Computed values

## interstitial In atom in the vicinity of the a-HfO₂/a-In₃GaZn₂O₈ interface, interface 1, 0.7 Å deep in a-In₃GaZn₂O₈, charge +3 bonded to 5 O, charge +1 bonded to 1 Hf + 3 O + 1 Zn
HISS results
remark: one site in one model; the glass itself may hold the carrier; the same calculation in HSE06 missed its lab check
(+3/+1) charge transition level above the VBM of amorphous In₃GaZn₂O₈: 2.91 eV

## N substituting for O, with H added, near the a-Al₂O₃/a-In₃GaZn₂O₈ interface, a-In₃GaZn₂O₈ side of interface 1, d = 6.9 Å
TASK results
remark: one site in one model; the glass itself may hold the carrier; includes a wider rearrangement of the stack; an unsure charge correction; its depth differs with its charge; the same calculation in HSE06 missed its lab check
(+6/+5) charge transition level above the VBM of amorphous In₃GaZn₂O₈: 0.59 eV
(+5/0) charge transition level above the VBM of amorphous In₃GaZn₂O₈: 0.58 eV